DFT results

Li3TaO4 in P2/c, holes | HSE06 + spin-orbit coupling | Seebeck coefficient at 600 K (doping 1e+18 per cm³) 813 μV/K | Seebeck coefficient at 600 K (doping 1e+19 per cm³) 615 μV/K | Seebeck coefficient at 600 K (doping 1e+20 per cm³) 418 μV/K | Seebeck coefficient at 600 K (doping 1e+21 per cm³) 230 μV/K
BiIrSe in P213, electrons | r2SCAN + spin-orbit coupling (remark: The undoped crystal's own electrons and holes change the coefficient by 10 μV/K or more up to 10¹⁸ per cm³ at 600 K and up to 10¹⁹ at 900 K, and the second set's often at heavier doping and lower temperature too. Those values hang on the gap, and on giving electrons and holes the same relaxation time. r2SCAN usually makes a gap too narrow. HSE06 gives these bands a gap of 1.00 eV) | Seebeck coefficient at 600 K (doping 1e+18 per cm³) -551 μV/K | Seebeck coefficient at 600 K (doping 1e+19 per cm³) -430 μV/K | Seebeck coefficient at 600 K (doping 1e+20 per cm³) -244 μV/K | Seebeck coefficient at 600 K (doping 1e+21 per cm³) -114 μV/K
In2F3 in C2/m | DFT (r2SCAN) | mean phonon frequency (In) 111 cm-1 | mean phonon frequency (F) 230 cm-1
ordered CdSnSb0.5P1.5 in C2 | r2SCAN+rVV10 | vibrational free energy (50 K) 32 meV/atom | vibrational free energy (100 K) 26 meV/atom | vibrational free energy (200 K) 5 meV/atom | vibrational free energy (298 K) -28 meV/atom | vibrational free energy (600 K) -169 meV/atom | vibrational free energy (1000 K) -415 meV/atom
CuCoF6 in C2/m | r2SCAN+U+rVV10 | computed band gap 1.57 eV
Li4Al3Ge3O12I sodalite | DFT (r2SCAN) (remark: signs depend on the cell's orientation) | Pockels coefficient (r41) -0.72 pm/V
α-zirconium nitride bromide | r2SCAN+rVV10 | isochoric specific heat at 298 K 0.332 J/(g K)
MgSiAsP in Cc, at 300 K | DFT (r2SCAN) | frequency below which heat is carried (50%) 51 cm-1 | frequency below which heat is carried (90%) 132 cm-1
HoMoO4F in P21/c | DFT (r2SCAN) | rms displacement along one axis at 298 K (Ho) 0.073 Å | rms displacement along one axis at 298 K (Mo) 0.075 Å | rms displacement along one axis at 298 K (O) 0.102 Å | rms displacement along one axis at 298 K (F) 0.106 Å
NiFeO3 in R3 | r2SCAN+U | mean phonon frequency (Ni) 225 cm-1 | mean phonon frequency (Fe) 290 cm-1 | mean phonon frequency (O) 438 cm-1
ZnBeTe2 in Pmn2_1, at 300 K | r2SCAN+rVV10 | cubic forces at classical thermal displacements percent of harmonic 18 | four phonon percent of heat carrying phonons scattering 9 | tunnelling percent of conductivity 0.00
Ba2PrSbO6 in R-3, at 300 K | DFT (r2SCAN) | frequency below which heat is carried (50%) 131 cm-1 | frequency below which heat is carried (90%) 407 cm-1
sodium cobalt(II) phosphate in P2_1/c | r2SCAN+U | rms displacement at 298 K (P, a) 0.098 Å | rms displacement at 298 K (P, b) 0.096 Å | rms displacement at 298 K (P, c) 0.087 Å | rms displacement at 298 K (O, a) 0.136 Å | rms displacement at 298 K (O, b) 0.133 Å | rms displacement at 298 K (O, c) 0.118 Å
Ba2SrCaSb2O in Immm, at 300 K | r2SCAN+rVV10 | median speed (heat carriers along the worst direction) 1.6 km/s | median lifetime (heat carriers along the worst direction) 18 ps
NiSb2F8 in C2/c | r2SCAN+U and HSE06 | electronic permittivity 2.29 | ionic permittivity 3.83 | refractive index 1.51 | birefringence 0.022 | reflectance below the gap 0.042 | electronic polarisability 13.6 Å³ per formula unit
YSiTe3 in P-31m, at 600 K | r2SCAN+rVV10 | lattice thermal conductivity within one 100 nm grain (a) 1.6 W/(m K) | lattice thermal conductivity within one 100 nm grain (b) 1.6 W/(m K) | lattice thermal conductivity within one 100 nm grain (c) 0.39 W/(m K)
Ba3Cd2Sb4 in C2/m | r2SCAN + spin-orbit coupling (remark: The undoped crystal's own electrons and holes change the coefficient by 10 μV/K or more up to 10²⁰ per cm³ at 300 K, up to 10²⁰ at 600 K and up to 10²¹ at 900 K, and the second set's often at heavier doping and lower temperature too. Those values, of which some even have their sign reversed, hang on the overlap, and on giving electrons and holes the same relaxation time. r2SCAN can close a real gap. HSE06 gives these bands no gap) | undoped conductivity over relaxation time (third, 300 K) 1.8 ×10¹⁸ per Ω m s | undoped conductivity over relaxation time (third, 600 K) 2.1 ×10¹⁸ per Ω m s | undoped conductivity over relaxation time (third, 900 K) 2.3 ×10¹⁸ per Ω m s
MnCrSb2O8 in Cmmm, at 300 K | r2SCAN+U | lattice thermal conductivity (a) 27 W/(m K) | lattice thermal conductivity (b) 17 W/(m K) | lattice thermal conductivity (c) 39 W/(m K)
Ba2GaSnAs in P2_1/m | r2SCAN + spin-orbit coupling (remark: The undoped crystal's own electrons and holes change the coefficient by 10 μV/K or more up to 10¹⁹ per cm³ at 300 K, up to 10²⁰ at 600 K and up to 10²⁰ at 900 K, and the second set's often at heavier doping and lower temperature too. Those values hang on the gap, and on giving electrons and holes the same relaxation time. r2SCAN usually makes a gap too narrow. HSE06 gives these bands a gap of 0.22 eV) | undoped Seebeck coefficient (third, 300 K) -61 μV/K | undoped Seebeck coefficient (third, 600 K) -88 μV/K | undoped Seebeck coefficient (third, 900 K) -102 μV/K
CdI2-type hafnium(IV) telluride, at 600 K | r2SCAN+rVV10 | frequency below which heat is carried (50%) 37 cm-1 | frequency below which heat is carried (90%) 101 cm-1
BaAs2P in C2/m, holes | HSE06 + spin-orbit coupling | highest power factor over relaxation time (with a coefficient of at least 100 microvolt per K, 300 K) 5.5 ×10¹⁰ W/(m K² s) | highest power factor over relaxation time (with a coefficient of at least 100 microvolt per K, 600 K) 14 ×10¹⁰ W/(m K² s)
half-Heusler HfCoSb in F-43m | DFT (r2SCAN) (remark: signs depend on the cell's orientation) | second-harmonic coefficient (d14) -31.4 pm/V
Li2CdGeS4 in Pmn21 | DFT (r2SCAN) (remark: signs depend on the cell's orientation) | electrons' part of the Pockels coefficient (r33) -2.01 pm/V | electrons' part of the Pockels coefficient (r23) 1.07 pm/V | electrons' part of the Pockels coefficient (r51) 0.76 pm/V | electrons' part of the Pockels coefficient (r42) 0.99 pm/V | electrons' part of the Pockels coefficient (r13) 0.74 pm/V
ζ-Mn2N in Pbcn | DFT (r2SCAN) | highest phonon frequency 578 cm-1 | mean phonon frequency 278 cm-1 | Debye temperature of the mean phonon frequency 534 K | widest phonon gap 61 cm-1 | zero point energy 51.8 meV/atom | isochoric specific heat at 298 K 0.510 J/(g K)